Calculations on tetragonal Ca2ZnGa7 (P-4m2, #115) with DFT (LDA) yield an average DOS within approximately ±0.4 eV of the Fermi level of 0.247 states/eV per atom.
Calculations on Al substituting for Zn (next to 9 Ni and 3 Zn) in Ni3Zn4 (P63/m) (1 in 16) with DFT (r2SCAN) yield an average DOS within approximately ±0.4 eV of the Fermi level of 0.484 states/eV per atom.
Calculations on a neutral gallium-on-zirconium antisite defect in hexagonal Zr2Pt2GaAl (P-6m2, #187) (36-atom cell) with optB88-vdW (remark: doubtful: the cells may differ in a second way, such as a distortion that only some of them made, so their differences needn't come from the stated change) yield an average DOS within approximately ±0.4 eV of the Fermi level of 0.621 states/eV per atom.
With GAM, we obtain for trigonal FeCo3Ni8 (P-31m, #162) an average DOS within approximately ±0.4 eV of the Fermi level of 1.107 states/eV per atom, a spin polarisation in the vicinity of the Fermi level of -74.22 % and a maximum local spin moment of 2.969 μ_B.
Calculations on rhombohedral Cu4Zn3 (R-3, #148) with DFT (PBEsol) yield an average DOS within approximately ±0.4 eV of the Fermi level of 0.276 states/eV per atom.
With DFT (PBEsol), we obtain for a niobium dopant on a zirconium site in AlB2-type ZrB2 (1 in 8) an average DOS within approximately ±0.4 eV of the Fermi level of 0.147 states/eV per atom.
Calculations on the neutral sulfur vacancy in orthorhombic Ti7As2S2 (Imm2, #44) (33-atom cell) with DFT (PBEsol) yield an average DOS within approximately ±0.4 eV of the Fermi level of 0.773 states/eV per atom.
With DFT (PBEsol), we obtain for an indium dopant on a silver site in tetragonal SrAg2GaSn (I4mm, #107) (1 in 10) an average DOS within approximately ±0.4 eV of the Fermi level of 0.399 states/eV per atom.
Calculations on rhombohedral SrMgAgZn (R3m, #160) with SG4 yield an average DOS within approximately ±0.4 eV of the Fermi level of 0.552 states/eV per atom.
Calculations on the neutral cobalt vacancy (next to 11 Co and 1 Ta) in tetragonal TaCo8 (I4/mmm, #139) (27-atom cell) with r2SCAN+rVV10 yield an average DOS within approximately ±0.4 eV of the Fermi level of 0.868 states/eV per atom, a spin polarisation in the vicinity of the Fermi level of -55.18 %, a total magnetization of the cell of 34.79 μ_B and a maximum local spin moment of 1.795 μ_B.
Calculations on a tungsten dopant on a molybdenum site in double perovskite Ba2CoMoO6 (1 in 4) with vdW-DF-cx yield an average DOS within approximately ±0.4 eV of the Fermi level of 0.337 states/eV per atom, a spin polarisation in the vicinity of the Fermi level of -89.78 %, a total magnetization of the cell of 12 μ_B and a maximum local spin moment of 2.558 μ_B.
With hybrid DFT (HSE06), we obtain for the neutral silver vacancy (site 6 of 6) in monoclinic Pt5Ag6 (Cm, #8) (33-atom cell) an average DOS within approximately ±0.4 eV of the Fermi level of 0.367 states/eV per atom.